DFT results

crystal  case  method  remark  average binding energy per F with μ_F = E(HF, g) − ½ E(H2, g), negative if exothermic [eV]
layer of chemisorbed atomic fluorine on stepped Mo(321)  θ_F = 10.8 atoms/nm²  BEEF-vdW on rescaled rev-vdW-DF2 geometries  the same calculation in rev-vdW-DF2 missed its lab check on pure metals  -1.53
layer of chemisorbed atomic fluorine on stepped Rh(211)  θ_F = 5.6 atoms/nm²  r2SCAN+rVV10 on rescaled rev-vdW-DF2 geometries  the same calculation in rev-vdW-DF2 missed its lab check on pure metals; the slab may have a lower magnetic state  -0.40
a layer of atomic F on the Al/Ru-terminated RuAl(110) surface  5.3 F atoms/nm²  BEEF-vdW on rescaled rev-vdW-DF2 geometries  the same calculation in rev-vdW-DF2 missed its lab check on pure metals  -0.98